Simulation summary

At the PBE0-D3(BJ)//ωB97X-D3(BJ) level, the reactant complex of the gas-phase reaction Ru(cyclo[CHCHCHCHN])(EtCp) + Si(OH)3(Si(OH)3) → Ru(cyclo[CHCHCHCHN])(Si(OH)3) + Si(OH)3(cyclo[C(CH2CH3)CHCHCHCH]) (singlet; second reactant: a molecular model of an oxygen vacancy, which is an Si-Si bond; surface modeled: silica) (remark: not checked against measurements) shows an enthalpy minus the summed enthalpies of the isolated reactants, all at 298 K of -55.8 kJ/mol. At the HSE level, a H interstitial neighboring Zn replacing In in c-indium sesquioxide (on the In site with 6 O neighbours at a mean 2.19 Å, net spin 1 μB at charge +1 and 0 μB at charge 0, in a metastable form at charge +1) (remark: the host also self-traps holes; from an extrapolated curve; such barriers missed their lab check, and real ones can be far lower) shows a height of the crossing point above the initial-state minimum in the configuration coordinate diagram, hole capture at q = 0 of 0.02 eV and a Marcus-theory energy barrier to hole capture, initial charge 0 of 0.03 eV. According to r2SCAN-D4/SMD//B3LYP-D4, HF-mediated Ta–O bond scission in the Ta<sub>2</sub>O<sub>5</sub> model cluster TaO(OH)<sub>2</sub>-OTaO(OH)<sub>2</sub> in water (1 further explicit water, etchant at 1 mol/L, a path on which the metal first binds the new group) (remark: this method missed its lab check; the change with temperature is unreliable; the metal has fewer neighbors than in many solids, so may react far more easily than its film; the metal may hold too few waters; ωB97M-V's barriers on metals are below measured ones; forms with a further bridge, which can be much lower, were left out) has a log10 of the Eyring rate constant per bond (s⁻¹) at 80 °C and 1 M etchant of 4.8. At the r²SCAN level, Sc replacing Ga neighboring Li replacing Ga in gallium(III) nitride (charge -2, Cs symmetry, local vibrational mode: the 9th highest of 9, in a phonon gap) shows a proportion of the vibrational mode's kinetic energy localised on the lithium of the defect of 0.37, a fractional contribution to the kinetic energy of the mode from one nitrogen atom located 2.05 Å from the defect lithium of 0.23, a mode KE fraction on one nearby Ga of 0.07, a fractional contribution to the kinetic energy of the mode from one nitrogen atom located 2.03 Å from the defect lithium of 0.04, a mode KE fraction on one nearby Sc of 0.03 and a tilt of the defect Li atom's oscillation direction away from the c-axis of 50 degrees. According to harmonic transition-state theory on optB88-vdW//rev-vdW-DF2, the reaction Cu(CH3C(O)CHC(CH2)O)(P(CH3)3)* → Cu(P(CH3)3)* + CH3C(O)CHC(CH2)O* on Al/Cu-terminated θ-CuAl2(101) (remark: the same calculation in rev-vdW-DF2 missed its lab check on barriers; the saddle has no imaginary mode on a rigid slab; DFT didn't follow the whole path; an earlier saddle may be higher) has a log10 k<sub>f</sub>(200 °C) in s⁻¹ of 9.2, a log10 k<sub>f</sub>(300 °C) in s⁻¹ of 9.9, a log10 k<sub>f</sub>(400 °C) in s⁻¹ of 10.4 and a lg(k<sub>rev</sub>/s⁻¹) at 300 °C, site-normalised, unit coverages of 3.8. At the HSE level, Mg on Ga's site next to a vacancy of P in zinc-blende GaP (space group F-43m) (charge -3, spin 1/2, about Cs symmetry, nucleus: P with 4 Ga at 2.33 to 2.43 Å, 2.43 Å from the atom with the most spin, mean of 2 alike) shows a ∫(ρ↑ − ρ↓) dV over the atom's Voronoi cell of 0.029 electrons, an atomic s spin population ρ<sub>s</sub> (PAW sphere) of 0.003 electrons, a p-orbital spin population in the atom's PAW sphere of 0.011 electrons and an integrated d spin density inside the atomic PAW sphere of 0.001 electrons. According to PBEsol on HSE06 geometries, N replacing O neighboring La replacing Zr in monoclinic zirconium oxide (charge +1, spin 1/2, on the O site with 3 Zr at a mean 2.09 Å, about C1 symmetry, nucleus: N with 1 O at 1.38 Å, 2 Zr at 2.18 to 2.31 Å and 1 La at 2.94 Å, part of the defect and with the most spin) has an isotropic ¹⁴N hfcc of 19.7 MHz, a nitrogen-14 anisotropic hyperfine parameter (A∥ − a)/2 of 35.0 MHz, an e²Qq/h (¹⁴N) of -6.14 MHz and a ∫(ρ↑ − ρ↓) dV over the atom's Voronoi cell of 0.693 electrons. At the r2SCAN+rVV10 level, Ga<sub>2</sub>Se<sub>3</sub> (monolayer, structure type α-In<sub>2</sub>Se<sub>3</sub>) (in a form with both metals fourfold, on its own relaxed lattice) (remark: not checked against measurements) shows a relative energy (polar phase set to zero) of 25.41 meV per 5-atom cell. At the ωB97M-V//r2SCAN+rVV10 level, the ligand transfer F* + Sn(acac)2 → acac* + SnF(acac), which hands acac to a top Ca atom (originally bonded to 7 F) on (111) facet of CaF<sub>2</sub> (1.52 nm² cell) (remark: r2SCAN+rVV10 missed its lab check on barriers; a higher saddle may lie on the way; a lower path may exist) shows a barrier height measured from the adsorbed state of 0.79 eV, an E<sub>TS</sub> relative to the separated reactants of -0.30 eV, an E<sub>a</sub>,rev (from the adsorbed products) of 0.82 eV and an overall activation energy with desorption included, taken as the largest climb from any state to a later one of 1.41 eV. At the ωB97M-V//ωB97X-D3(BJ) level, the exchange reaction NiHCl(g) + SiH<sub>4</sub>(g) → NiH<sub>2</sub>(g) + SiH<sub>3</sub>Cl(g) (remark: not checked against measurements; the saddle lies below the separated products) shows an activation enthalpy at 298 K relative to the separated reactants on the triplet surface of 49.8 kJ/mol. At the HISS level, Ni replacing Mg in magnesia (net spin 1 μB at charge +1 and 2 μB at charge 0) shows a generalized coordinate change ΔQ, charge states +1/0 of 1.63 amu^½ Å and a ΔR<sub>max</sub> between charge states +1 and 0 of 0.18 angstrom. At the r²SCAN level, an H atom (neighbours Ga at 1.70 Å (which has 4 O), Zn at 1.84 Å (3 O); nearest O at 2.56 and 2.72 Å) at an O vacancy holding one H (charge +1; as H on metal; the missing O was bonded to 1 In, 1 Ga and 1 Zn; nearest metals Ga at 2.1 Å, Zn at 2.1 Å, In at 2.7 Å, Ga at 2.7 Å and Zn at 3.1 Å) in amorphous In-Ga-Zn oxide (In:Ga:Zn = 1:4:1) (remark: such values missed their lab check, which had only other elements; a learned potential made the glass) shows a quadrupolar coupling C_Q(²H) of 0.067 MHz and a quadrupole asymmetry parameter η of 0.07. At the r2SCAN on HSE06 geometries level, Ir on Ga's site in zinc-blende GaAs (space group F-43m) (charge +1, spin 1/2, about C3v symmetry, nucleus: Ga with 4 As at 2.44 to 2.48 Å, 4.08 Å from the atom with the most spin, mean of 3 alike) (remark: sensitive to the k-mesh) shows a ∫(ρ↑ − ρ↓) dV over the atom's Voronoi cell of 0.034 electrons. At the r2SCAN ΔSCF on HSE06 geometries level, a Si atom (bonded to 3 O at 1.62 to 1.65 Å and 1 Si at 2.58 Å; 1.3 Å from the defect's centre; 1.2 Å into the amorphous SiO2 from the interface) at an O vacancy (charge 0; 0.7 Å into the amorphous SiO2 from the interface) in a stack of SiO2 on Si0.5Ge0.5(001) strained to Si (remark: atoms' shifts narrowly missed their lab check; one small model of the interface; the alloy is an ordered stand-in; the frozen core made Si's shifts 12% too large in test molecules; includes this model's interface dipole) shows a Si 2p binding energy minus its average over interior sites of the Si<sub>0.5</sub>Ge<sub>0.5</sub> without the defect of 2.97 eV. At the r2SCAN+rVV10//rev-vdW-DF2 level, the reaction Ir(C2H4)2(Cp)* + H* → Ir(C2H4)2* + CpH* on Si-terminated IrSi(011) (axes b < a < c) (remark: this method puts whole depositions too far uphill) shows a ΔE<sub>rxn</sub> (species adsorbed separately) of -1.77 eV. According to BEEF-vdW on rev-vdW-DF2 geometries, an ordered monolayer of the thiol C11H24S (R-SH → RS* + H*, R = undecyl, H* on a surface anion) on bare AlN(10-10) surface (3.24 molecules per nm², 1 per cell) (remark: not checked against measurements) has an energy change per molecule on reaction of the gas with the uncoated surface (negative if energy is released) of -3.57 eV. According to PBEsol on r2SCAN geometries, Be interstitial in a-Ta<sub>50</sub>N<sub>32</sub>O<sub>18</sub> (relaxed from the largest voids, mean over sites) (remark: the same calculation in r2SCAN missed its lab check; a learned potential made the glass; single hops understate the barrier to diffusion) has a lowest single-hop migration barrier of 1.06 eV and an E<sub>sol</sub> at the TS of the minimum-barrier hop (vs. bulk Be) of 0.18 eV. According to RPBE on r2SCAN geometries, substitutional K in osmium (space group P6<sub>3</sub>/mmc) (remark: not checked against measurements) has a dissolution energy of K, referenced to bulk K of 8.02 eV. According to r2SCAN with HSE06 band edges, P replacing O in ordered PbZr<sub>0.5</sub>Ti<sub>0.5</sub>O<sub>3</sub> (space group R3m) (on the 9b site with 1 Zr + 1 Ti + 1 Pb neighbours at a mean 2.19 Å, with the pure elements as reservoirs) (remark: an unsure finite-size correction; not checked against measurements) has a formation energy with the Fermi level at midgap of 3.74 eV and a thermodynamically stable charge state at E<sub>F</sub> = E<sub>VBM</sub> + E<sub>g</sub>/2 of 7 e. According to r2SCAN on r2SCAN+rVV10 geometries, the reaction Si-O + NH3 → Si-NH2 + H-O of one molecule with one Si-O bond in densified glassy SiO<sub>2</sub> (at one 1.63 Å bond picked for a low product, with the attacked Si bonded to 4 O, and the leaving O to 2 Si at an angle of 138° to the bond) (remark: barely checked against measurements; the glass is a bond-switching model; probably about 0.2 eV too low, to judge by coupled cluster on molecules) has a barrier height ΔE‡ relative to the infinitely separated molecule and glass of 1.37 eV. According to harmonic transition-state theory on RPBE//rev-vdW-DF2, Si<sub>3</sub>H<sub>8</sub>* → SiH<sub>3</sub>SiH<sub>2</sub>SiH<sub>2</sub>* + H* on Co/Si-terminated CoSi(100) with 2.6 acac per nm² (1.56 nm² cell, acac: acetylacetonate) has a lg(k<sub>rev</sub>/s⁻¹) at 300 °C, site-normalised, unit coverages of 13.1 and a log₁₀ of the reaction probability per gas-surface collision at 300 °C, without blocking by the layer of -8.5. According to r2SCAN+rVV10//rev-vdW-DF2, CH<sub>3</sub>CO adsorbed on the Al-terminated NiAl(100) surface (remark: the same calculation in rev-vdW-DF2 missed its lab check) has a reaction energy to form it from the gases CH<sub>4</sub>, H<sub>2</sub>O and H<sub>2</sub> of 0.50 eV. At the r²SCAN level, Nb hopping between interstitial positions in titanium disilicide (space group Fddd) (axes a < b < c) shows a Bader charge on Nb in the most stable configuration of 0.87 e and a minimum Nb-Ti distance in the ground state of 3.19 angstrom. At the HSE level, substitutional S neighboring substitutional Pt in elemental silicon (charge +1, spin 1/2, about C1 symmetry, nucleus: Si with 4 Si at 2.35 to 2.37 Å, 5.97 Å from the atom with the most spin) (remark: the isotropic part lacks core polarization) shows a ²⁹Si isotropic hyperfine coupling constant of -20.7 MHz and an anisotropic part b of the silicon-29 hyperfine interaction (where A∥ = a + 2b) of -3.13 MHz.